{"formula": "Cs2GeSe3", "sg": "C2/m, No. 12", "case": "neutral germanium vacancy defect (Vac_{Ge}), 36-atom supercell", "xc": "HSE", "computed maximum gap around the Fermi energy [eV]": 2.317, "computed gap between the highest occupied and lowest unoccupied levels [eV]": 2.317}
{"formula": "η-Mn3N2(101) slab", "case": "5.4 Å thick", "xc": "PET-OMat-S (machine-learned potential)", "remark": "not the ground state", "surface energy [J m-2]": 1.49}
{"formula": "HfPdAgIn(110) slab", "sg": "F-43m, No. 216", "case": "7.0 Å thick", "xc": "HSE", "remark": "doubtful: it includes the strain energy of another functional's geometry", "surface energy [J m-2]": 1.40}
{"formula": "Mg3AuN", "sg": "Pm-3m", "xc": "LDA", "density of states N(E) averaged over approximately EF ± 0.4 eV [states/eV per atom]": 0.313}
{"formula": "VRh3Ga2", "sg": "P4/mmm, No. 123", "xc": "LDA", "density of states N(E) averaged over approximately EF ± 0.4 eV [states/eV per atom]": 0.587}
{"formula": "Pb3O4", "sg": "Pbam", "case": "Te substituting for Pb (site 1 of 2), 8.33% Te", "xc": "r2SCAN+SOC", "computed maximum gap around the Fermi energy [eV]": 1.143, "computed gap between the highest occupied and lowest unoccupied levels [eV]": 1.143, "expt.": "undoped Pb3O4 (red lead, P42/mbc): band gap 2.14 eV"}
{"formula": "Cu4NiSi2S7", "sg": "P1, No. 1", "xc": "r²SCAN", "density of states N(E) averaged over approximately EF ± 0.4 eV [states/eV per atom]": 0.344, "spin polarization around the Fermi energy [%]": -28.69, "largest local spin magnetic moment μ_spin [μ_B]": 1.034}
{"formula": "TaW3S3Se5", "sg": "Pm, No. 6", "xc": "LDA", "density of states N(E) averaged over approximately EF ± 0.4 eV [states/eV per atom]": 0.291}
{"formula": "BeSiAs2", "sg": "Pmn2_1, No. 31", "xc": "HSE", "remark": "doubtful", "hole eff. mass (directional harmonic avg.) [m0]": 0.403}
{"formula": "V2CuAl", "sg": "P4/mmm, No. 123", "xc": "r2SCAN+D3(BJ)-ATM", "density of states N(E) averaged over approximately EF ± 0.4 eV [states/eV per atom]": 0.789}
{"formula": "Cs2AuBr7(100) slab", "sg": "I4/mmm, No. 139", "case": "4.0 Å thick", "xc": "BLYP", "electron affinity (EA) [eV]": 4.69}
{"formula": "PdAu2Al6(100) slab", "sg": "Immm, No. 71", "case": "8.5 Å thick", "xc": "GGA-PBEsol", "surface energy [J m-2]": 1.40}
{"formula": "Ta6Ga5", "sg": "P6_3/mmc, No. 194", "case": "neutral gallium vacancy defect (Vac_{Ga}) (next to 8 Ta), 44-atom supercell", "xc": "r2SCAN+D3(BJ)", "density of states N(E) averaged over approximately EF ± 0.4 eV [states/eV per atom]": 0.410}
{"formula": "CoPt2O6", "sg": "P-31m", "case": "(10-10) surface, 13.2 Å film", "xc": "PET-OMat-S (machine-learned potential)", "surface energy [J m-2]": 2.21}
{"formula": "NiBi2(110) slab", "sg": "Pa-3, No. 205", "case": "4.6 Å thick", "xc": "MACE-MPA-0 (machine-learned potential)", "surface energy [J m-2]": 0.31}
{"formula": "SrCaRh2Ge2", "sg": "P4mm, No. 99", "xc": "optB86b-vdW", "density of states N(E) averaged over approximately EF ± 0.4 eV [states/eV per atom]": 0.597}
{"formula": "In5GaP6", "sg": "C2", "case": "(100) surface, 12.3 Å film", "xc": "LDA", "remark": "doubtful: it includes the strain energy of another functional's geometry", "surface energy [J m-2]": 0.81}
{"formula": "Sc2In3AlN6", "sg": "Pmm2, No. 25", "case": "oxygen dopant on a nitrogen site (O_{N}) (site 4 of 6), substitution level 1/12", "xc": "r²SCAN", "ΔE_sub [eV]": -1.87}
{"formula": "Hf2Zr3C2N3", "sg": "Cm, No. 8", "xc": "rev-vdW-DF2", "density of states N(E) averaged over approximately EF ± 0.4 eV [states/eV per atom]": 0.233}
{"formula": "CrSn2", "sg": "Fddd, No. 70", "xc": "r²SCAN", "remark": "not the ground state; doubtful", "E_form [eV/atom]": 0.28}
{"formula": "Pt2Se3Te", "sg": "P2/m, No. 10", "case": "2D sheet, 1-layer slab", "xc": "rVV10", "computed smallest direct gap [eV]": 0.696}
{"formula": "Hg4ZnSe4Te(100) slab", "sg": "Imm2, No. 44", "case": "8.6 Å thick", "xc": "r²SCAN", "VBM depth below vacuum [eV]": 5.51}
{"formula": "Zr5AgIn4(101) slab", "sg": "P4/mmm, No. 123", "case": "9.2 Å thick", "xc": "GGA-PBEsol", "surface energy [J m-2]": 1.75}
{"formula": "SiGe", "sg": "Fmmm", "case": "(010) surface, 14.3 Å film, hydrogen-capped", "xc": "HSE", "computed smallest direct gap [eV]": 1.092}